CoIrSi2 in #4 | HSEsol (remark: doubtful: the gap is so narrow that the bands may be crossed or inverted) | calculated minimum direct band gap: 0.356 eV